Simulation summary

Calculations on tetragonal Ti<sub>2</sub>VFe<sub>4</sub>Al (P4/mmm, no. 123) with phonons alone in PBEsol, at 300 K yield an electron λ<sub>mfp</sub>(300 K) of 42.0 nm.

Calculations on TiGeSb (P4/nmm) with phonons alone in PBEsol, at 300 K yield an electron λ<sub>mfp</sub>(300 K) of 8.7 nm.